Simulation summary

monoclinic PbZrCa₂O₆ (P2₁/c, #14); DFT (r2SCAN) (remark: doubtful); hole mass (harmonic mean over directions) 1.242 m_e
rhombohedral Al₃In₂P₅ (R3m, #160), -2% biaxial strain in the (0001) plane; DFT (PBEsol); hole mass (harmonic mean over directions) 0.310 m_e; energy relative to the unstrained cell 9.501 meV/atom; mean in-plane stress, positive in tension -3.455 GPa
monoclinic Al₃Ga₂BAs₆ (Cm, #8), +1.2% biaxial strain in the (010) plane; LAK; hole mass (harmonic mean over directions) 0.220 m_e
Cs3KRb2O6 (Imm2); DFT (r2SCAN); hole mass (harmonic mean over directions) 2.121 m_e
monoclinic C₆H₁₆I₂N₂Pd (C2/c, #15); r2SCAN+rVV10; hole mass (harmonic mean over directions) 2.390 m_e
rhombohedral Al₃SbO₇ (R3m, #160), on the lattice of Al3PO7; TASK; hole mass (harmonic mean over directions) 2.164 m_e
monoclinic Zn₃Hg₂MgSe₆ (Cm, #8); DFT-LDA (remark: doubtful: the gap is so narrow that the bands may be inverted); hole mass (harmonic mean over directions) 0.092 m_e
monoclinic ZnPb₂O₂Cl₂ (C2/m, #12); DFT-LDA; hole mass (harmonic mean over directions) 0.944 m_e
tetragonal TiSnO₃ (I4/m, #87); DFT (PBEsol); hole mass (harmonic mean over directions) 0.743 m_e
tetragonal ZnMgO₂ (I4̄2d, #122), +1.5% biaxial strain in the (001) plane, other dimensions held; LAK; hole mass (harmonic mean over directions) 1.149 m_e
Ag2SiS3 (P21/c), +2% biaxial strain in the (001) plane; DFT (r2SCAN); hole mass (harmonic mean over directions) 2.501 m_e; energy relative to the unstrained cell 2.904 meV/atom; mean in-plane stress, positive in tension 1.107 GPa
tetragonal Rb₂TeCl₄I₂ (I4/m, #87); DFT (PBEsol); hole mass (harmonic mean over directions) 1.352 m_e; shear modulus (Hill average) 4.25 GPa; Young's modulus (Hill average) 10.98 GPa; elastic constant C11 14.70 GPa; elastic constant C12 3.69 GPa